DFT results

| Crystal | Symmetry | Method | Remark | Highest zone-center phonon [cm-1] |
|---|---|---|---|---|
| Sr4PbS5 | I4/m | DFT-PBEsol | without LO-TO splitting | 222 |
| Zn₆S₅Te | C2 | PET-OMAD-S (machine-learned potential) | without LO-TO splitting | 325 |
| BaCa4Zn | P4/mmm | DFT-PBEsol | without LO-TO splitting | 182 |
| PdNiIn2Bi | P3m1 | MACE-MPA-0 (machine-learned potential) | without LO-TO splitting | 149 |